At the r2SCAN meta-GGA level, the (111) surface of Rb2PdI6 (Fm-3m) (19.1 Å film) shows an electron affinity of 5.49 eV.

According to r2SCAN meta-GGA, a sheet of WMoS3Se (remark: doubtful) has an electron affinity of 4.38 eV.

At the N12-SX level, the (010) KRbS surface (Pnma, orthorhombic) (film 9.9 angstroms in thickness) shows an electron affinity of 1.03 eV.

At the DFT (PBEsol) level, the (001) NbBa2Li3N4 surface (C2/c, monoclinic) (film 19.1 angstroms in thickness) shows an electron affinity of 1.33 eV.

According to HSE06 hybrid DFT, the (11-20) SnYCsCl6 surface (P312, trigonal) (film 7.2 angstroms in thickness) has an electron affinity of 2.36 eV.

According to DFT (PBEsol), a (100)-oriented film of strontium dioxide (~10 Å thick, outermost O replaced by Se) has an electron affinity of 3.66 eV.

According to HSE06 hybrid DFT, the (110) RhAsS surface (P213, cubic) (film 4.1 angstroms in thickness) has an electron affinity of 4.89 eV.

According to DFT (PBEsol), the (11-20) surface of KCdBiCl6 (P312) (10.4 Å film) has an electron affinity of 3.84 eV.

According to DFT (PBEsol), the (010) La2OS2 surface (Cmc21, orthorhombic) (film 7.6 angstroms in thickness) has an electron affinity of 2.81 eV.

At the HISS+SOC level, an isolated sheet of ordered Hf0.75Zr0.25Se1.5Te0.5 (Cm, monoclinic) (1 ML) shows an electron affinity of 4.79 eV.

According to HSE03, the (110) SnZrS4 surface (Imma, orthorhombic) (film 10.3 angstroms in thickness) has an electron affinity of 4.91 eV.

At the vdW-DF2 level, the (100) surface of Sc2InN3 (P4/nmm) (9.6 Å film) shows an electron affinity of 3.64 eV.

At the HISS level, the (010) trilithium niobate surface (Pmn21, orthorhombic) (film 11.2 angstroms in thickness) shows an electron affinity of 0.81 eV.

According to HSE06 hybrid DFT, the (110) surface of Pb3SnSe3Te (P4mm) (15.7 Å film) has an electron affinity of 3.74 eV.

At the HISS level, the (001) ordered In0.5GaAl0.5O3 surface (C2/c, monoclinic) (film 10.4 angstroms in thickness) shows an electron affinity of 4.17 eV.

According to DFT (PBEsol), neutral I on the Br site (I_Br) in a sheet of ordered BiOBr0.5I0.5 (24-atom supercell) (remark: doubtful) has an electron affinity of 4.83 eV.

According to HSE06 hybrid DFT, the (010) ordered Mg0.5Zn0.5Se surface (Pmc21, orthorhombic) (film 21.3 angstroms in thickness) has an electron affinity of 3.49 eV.

At the HSEsol level, the (010) ordered In0.2Ga0.2Al0.6Sb surface (Imm2, orthorhombic) (film 8.8 angstroms in thickness) shows an electron affinity of 3.90 eV.

At the r2SCAN meta-GGA level, the (100) WHfBaN4 surface (P21/m, monoclinic) (film 10.8 angstroms in thickness) shows an electron affinity of 3.18 eV.

According to HISS, the (11-20) CdBeSSe surface (P3m1, trigonal) (film 13.3 angstroms in thickness) has an electron affinity of 3.13 eV.

At the HSE06 hybrid DFT level, a (001)-oriented film of AlBiO3 (around 10 Å in thickness, indices relative to the ordered structure's axes, outermost Bi exchanged for Ga) shows an electron affinity of 3.01 eV.

According to DFT (PBEsol), the (11-20) surface of CaZnPH (R-3m) (9.9 Å film) has an electron affinity of 3.06 eV.

According to vdW-DF-C09, a sheet of AlIn2Se3 (P1) (1 layer) has an electron affinity of 3.88 eV.

At the DFT (PBEsol) level, the (100) BeCsF3 surface (P212121, orthorhombic) (film 9.6 angstroms in thickness) shows an electron affinity of 0.83 eV.